Simulation summary

compound; symmetry; system; functional; remark; result
Co2PdNiTe6; R3; neutral Pd on the Co site (next to 1 Pd and 6 Te), 30-site supercell, all Δμ = 0 relative to the elemental phases; DFT-HSE06; doubtful: it includes the strain energy of another functional's geometry; formation energy E_f -0.80 eV
Mg4SiGeSe8; F-43m; -; PET-MAD-S 1.6 (machine-learned potential); -; "speed of sound (shear waves, polycrystal) 2.777 km s⁻¹; Debye temperature derived from elastic moduli 325.5 K"
NpB2C; R-3m; S substituting for B, 1 in 12; DFT-r2SCAN; doubtful: it includes the strain energy of another functional's geometry; ΔE_sub 1.72 eV
HfSn2S6; P-31m; 2D sheet, 1 ML; HSE06+D3; -; VBM depth below vacuum 7.54 eV